| formula | symmetry | expt. | method | result |
|---|---|---|---|---|
| wurtzite zinc monoselenide | - | ZnSe (F-43m): formation enthalpy = -163 kJ/mol (298 K) | PBE+D3(BJ) | formation energy -0.65 eV/atom |
| HfIr$_{2}$ | Fd$\bar{3}$m, No. 227 | - | LDA | volume 16.0 Å³/atom |